Simulation summary

PBE0-D3(BJ)//ωB97X-D3(BJ) run on gas-phase dissociation GaEt2 → GaEt + C2H5 (remark: not checked against measurements) finished: bond dissociation energy D_0 = 1.27 eV
r2SCAN+rVV10 run on a free-standing (10-10) film of 6 cation layers cut from wurtzite (P63mc) ZnO, 2×1 cell, with 5 H2O taken up on each face per 34 Å² cell (remark: not checked against measurements) finished: cation layer 1–2 spacing (surface layer = 1, avg. of both sides) = 2.796 angstrom, cation layer 2–3 spacing (surface layer = 1, avg. of both sides) = 2.795 angstrom, cation layer 3–4 spacing (surface layer = 1, avg. of both sides) = 2.795 angstrom